monoclinic hafnium dioxide, S–H defect pair (S_O–H_i), charge 0, spin 1/2, on the O site with 3 Hf at a mean 2.08 Å, about C1 symmetry, nucleus: O with 4 Hf at 2.14 to 2.28 Å, 4.58 Å from the atom with the most spin by DFT-HSE06 (remark: this charge is never the stable one) → ¹⁷O isotropic hyperfine coupling constant -12.7 MHz, A_dip(¹⁷O) (A∥ = A_iso + 2A_dip) -2.20 MHz, quadrupolar coupling constant χ of oxygen-17 -0.88 MHz, η 0.44, ∫(ρ↑ − ρ↓) dV over the atom's Voronoi cell 0.020 electrons, net s-electron spin within the atom's projector augmented-wave sphere 0.001 electrons
β-gallia (C2/m, No. 12), Ca–Fe defect pair (Ca_Ga–Fe_Ga), charge +1, spin 3/2, on the Ga site with 6 O at a mean 2.00 Å and the Ga site with 6 O at a mean 2.00 Å, about C1 symmetry, nucleus: O with 1 Fe at 1.87 Å and 2 Ga at 1.89 to 1.93 Å, 1.87 Å from the atom with the most spin by DD-PBE0 on HSE06 geometries (remark: the ground state is unsure) → ¹⁷O isotropic hyperfine coupling constant -6.88 MHz, A_dip(¹⁷O) (A∥ = A_iso + 2A_dip) -4.29 MHz, quadrupolar coupling constant χ of oxygen-17 7.50 MHz, ∫(ρ↑ − ρ↓) dV over the atom's Voronoi cell 0.028 electrons